Task: estimate the r²SCAN result for a complex of one oxygen vacancy and 2 hydrogen atoms near the interface between HfO2/SiO2 and Si0.75Ge0.25(001) strained to the Si lattice (in amorphous SiO2, 2.8 Å from interface 1, where SiO2 meets the top (001) surface of Si0.75Ge0.25) (remark: one site in one model; not checked against measurements).
Answer: binding energy (positive if bound) relative to 2 separate atoms of interstitial H 1.2 Å into the amorphous SiO2 (Fermi level at the VBM of Si0.75Ge0.25) 2.58 eV, binding energy (positive if bound) relative to 2 separate atoms of interstitial H 1.2 Å into the amorphous SiO2 (Fermi level at mid-gap of Si0.75Ge0.25) 2.01 eV and binding energy (positive if bound) relative to 2 separate atoms of interstitial H 1.2 Å into the amorphous SiO2 (Fermi level at the CBM of Si0.75Ge0.25) 1.44 eV